First-principles data

amorphous InGaZnO4 of low density (4.75 g/cm³), O atom (bonded to 2 In and 1 Zn at 1.92 to 2.06 Å), defect-free, quenched sample 1; HSE06 on r2SCAN geometries (remark: such values missed their lab check; a learned potential made the glass); quadrupole coupling C_Q of ¹⁷O: 5.19 MHz